Q: What does r²SCAN+D3(BJ)-ATM give for Cd1 Cl6 In1 Rb1 in No. 149?
A: The electron effective mass is 0.67 m_e.

Q: What does HSE06 give for ordered AuIn0.5Al0.5Se2 in No. 82?
A: The electron effective mass is 0.06 m_e.

Task: estimate the optB88-vdW result for Al1 Ga2 N2 P1 in No. 44 (remark: doubtful: the gap is so narrow that the bands may be inverted).
Answer: electron effective mass 0.17 m_e

Q: What does SCAN+rVV10 give for ordered HfSi0.5Ge0.5O4 in No. 21?
A: The electron effective mass is 0.59 m_e.

Q: What does MS2 give for O6 Sb1 Sr2 Y1 in No. 12?
A: The electron effective mass is 0.41 m_e.

Task: estimate the PBEsol result for In1 N4 Sc2 Y1 in No. 99.
Answer: electron effective mass 0.24 m_e

Task: estimate the N12 result for BaMg2Sb2O8 in R-3.
Answer: electron effective mass 0.43 m_e

Task: estimate the r²SCAN+D3(BJ) result for LaBiO4 in I41/a.
Answer: electron effective mass 0.48 m_e